First-principles data

1. H/Si0.5Ge0.5(100)-(2×1) with two H per dimer, one on each atom, surface Ge atom (bonded to H and 2 Ge, and to Al of the adsorbate; 0.2 Å above the adsorbate-free surface's top heavy atom) beside reacted AlEt3 (split into C4H10Al (on Ge) and C2H5 (on Si)), surface coverage 0.82 nm⁻²: r²SCAN+rVV10 (remark: one random arrangement of the alloy; other products may be lower) bond distance R(Ge–H) 1.55 Å, Ge-Ge bond length (min) 2.44 Å, longest Ge–Ge bond 2.45 Å, surface–adsorbate Ge–Al bond length 2.48 Å